{"compound": "NbTaV4", "space_group": "F-43m, #216", "method": "SevenNet-0 (machine-learned potential)", "volume [Å³ per atom]": 15.1}
{"compound": "SSeTi", "system": "2D sheet", "method": "PBE", "mean distance to the nearest neighbour [Å]": 2.473, "height between the outermost atoms [Å]": 3.192, "lattice constant a [Å]": 3.468, "lattice constant b [Å]": 6.016, "mean distance from the Ti site to its 6 nearest neighbours [Å]": 2.497}